{"compound": "trigonal PbCa2CuSi2O8", "space_group": "P-3m1", "method": "BLYP", "remark": "doubtful: it includes the strain energy of another functional's geometry", "E_form [eV/atom]": -2.4}
{"compound": "monoclinic Cs4MgCdSn2", "space_group": "C2/m", "system": "C2/m order with 33% unlike pairs", "method": "GGA-PBEsol", "E_form [eV/atom]": -0.2}
{"compound": "trigonal Hf2Nb2CN", "space_group": "P3m1", "method": "vdW-DF-C09", "remark": "doubtful: it includes the strain energy of another functional's geometry", "E_form [eV/atom]": -1.0}
{"compound": "C14H12N2Se4", "space_group": "P-1", "method": "DFT-LDA", "remark": "doubtful: it includes the strain energy of another functional's geometry", "E_form [eV/atom]": 0.0}
{"compound": "monoclinic Zr7TaSi8", "space_group": "Cm", "method": "r²SCAN", "E_form [eV/atom]": -0.9}
{"compound": "orthorhombic Rh7Ni5", "space_group": "Pmm2", "method": "GGA-PBEsol", "E_form [eV/atom]": 0.1}
{"compound": "triclinic C10H10I2CdN6O2", "space_group": "P-1", "method": "DFT-LDA", "remark": "doubtful: it includes the strain energy of another functional's geometry", "E_form [eV/atom]": -0.4}
{"compound": "tetragonal Cu2AuAl", "space_group": "P4/mmm", "method": "GGA-PBEsol", "E_form [eV/atom]": -0.2}
{"compound": "tetragonal Mg4In3Sn", "space_group": "P4/mmm", "method": "HSE", "remark": "doubtful: it includes the strain energy of another functional's geometry", "E_form [eV/atom]": -0.1}
{"compound": "NdRu2AsP", "space_group": "I4mm", "method": "GGA-PBEsol", "E_form [eV/atom]": -0.9}
{"compound": "BiInOS2", "space_group": "P4/nmm", "method": "r2SCAN+D3(BJ)", "E_form [eV/atom]": -1.0}
{"compound": "tetragonal MgHfRh4Zn2", "space_group": "I4mm", "method": "OFR2", "remark": "doubtful: it includes the strain energy of another functional's geometry", "E_form [eV/atom]": -0.7}
{"compound": "MgSnCl6", "space_group": "R-3", "method": "DFT-LDA", "remark": "doubtful: it includes the strain energy of another functional's geometry", "E_form [eV/atom]": -1.4}
{"compound": "trigonal Mn3Fe2Pt", "space_group": "P3m1", "method": "MACE-MPA-0 (machine-learned potential)", "remark": "not the ground state", "E_form [eV/atom]": 0.1}
{"compound": "rhombohedral Zr4C3O", "space_group": "R-3m", "method": "HSE", "E_form [eV/atom]": -1.5}
{"compound": "monoclinic VPtS2Te2", "space_group": "P2/m", "method": "vdW-DF-cx", "E_form [eV/atom]": -0.5}